Q: What does GGA-PBEsol give for AgHgS (C2/m) (remark: doubtful: it relaxed to a cell whose proportions differ from the given one's by over 8%)?
A: The G_H is 6.27 GPa, the polycrystalline Young's modulus (Hill) is 17.60 GPa, the polycrystalline Poisson's ratio ν (Hill average) is 0.403, the polycrystalline longitudinal elastic wave velocity v_l is 2.158 km/s, the aggregate shear-wave velocity V_S is 0.872 km/s and the Debye temperature derived from elastic moduli is 103.6 K.